DFT results

compound  symmetry  system  method  remark  result  observed
ordered Cd0.6Hg0.4Se  R3m  (10-10) in-plane biaxial strain of -0.5%  CAM-B3LYP+SOC  -  calculated lowest direct bandgap 2.739 eV  -
ordered CdS0.75Se0.25  I4/mmm  +2% strain along the [100] axis, no transverse cell relaxation  MS2  -  calculated lowest direct bandgap 1.042 eV  -
NaGeP  P3m1  -  SCAN  -  calculated lowest direct bandgap 1.849 eV  -
HgZnTe2  P-4m2  +3% biaxial strain in the (001) plane  SOGGA11-X  -  calculated lowest direct bandgap 2.384 eV  -
monoclinic InSe  C2/m  +1.12% shear strain between [010] and [100]  HSE06+D3(BJ)  -  calculated lowest direct bandgap 1.719 eV; strain-induced change in total energy 0.189 meV atom⁻¹; shear stress τ 0.305 GPa  unstrained InSe (hexagonal layered): smallest direct gap 1.4 eV
TiSiC2  R3m  -  r2SCAN+D3(BJ)  -  calculated lowest direct bandgap 1.421 eV  -
ordered Cs1.5Rb0.5NaAs  P3m1  -  B3PW91  -  calculated lowest direct bandgap 1.222 eV  -
BeSe  P4/nmm  +1% strain along the [100] axis, no transverse cell relaxation  HISS  -  calculated lowest direct bandgap 3.908 eV  unstrained BeSe (zincblende, F-43m): smallest direct gap 5.5 eV (direct gap at zone centre)
GeAs2Te4  R-3m  -  r²SCAN  -  calculated lowest direct bandgap 0.330 eV  -
Au2Ga2Se3S  Pm  on the lattice of Au2Al2Se3S  r²SCAN  -  calculated lowest direct bandgap 1.377 eV  -
CdMgSSe  R3m  +1.5% biaxial strain in the (0001) plane  HSE06  -  calculated lowest direct bandgap 2.191 eV  -
ordered MgSe0.25Te0.75  R3m  (0001) in-plane biaxial strain of -1.6%  HSE06  -  calculated lowest direct bandgap 2.776 eV  -
ZrIrP  F-43m  -  PBEsol  -  calculated lowest direct bandgap 1.001 eV  -
GaCl3  R-3  at 3 GPa  HSE06+D3(BJ)  -  calculated lowest direct bandgap 5.447 eV  -
HfTiSnO6  P312  under an applied pressure of 4.5 GPa  HISS  -  calculated lowest direct bandgap 5.037 eV  -
SiC  P3m1  +1.5% uniaxial strain along [11-20]  PBEsol+D3(BJ)  -  calculated lowest direct bandgap 2.930 eV  unstrained SiC (3C, F-43m): smallest direct gap 6.0 eV (298 K)
ordered MgSe0.5Te0.5  P4/mmm  -  rMS-RPBEl  -  calculated lowest direct bandgap 1.353 eV  -
CdI2-type SiS2  P-3m1  -1.5% biaxial strain in the (0001) plane  rVV10  -  calculated lowest direct bandgap 1.936 eV  -
Ag2TlBiI4Br2  P1  at the lattice parameters of Na2TlBiI4Br2  HSE06  -  calculated lowest direct bandgap 2.998 eV  -
SnPbSe2  P63mc  -  DD-r2SCANH  -  calculated lowest direct bandgap 1.785 eV  -
ordered Ba0.5Sr0.5Te  R3m  -  MGGAC  -  calculated lowest direct bandgap 3.023 eV  -
ordered Sc0.5Al0.25Ga0.25N  C2/m  (001) in-plane biaxial strain of +2.4%  LDA  -  calculated lowest direct bandgap 1.382 eV  -
CdAl2S4  R-3m  on the lattice of MgAl2S4  GW (G0W0 from r2SCAN)  -  calculated lowest direct bandgap 3.080 eV  unstrained CdAl2S4 (tetragonal, I-4): band gap 4.2 eV (approximate)
TaRuCoMg  F-43m  -  HISS  doubtful  calculated lowest direct bandgap 0.603 eV  -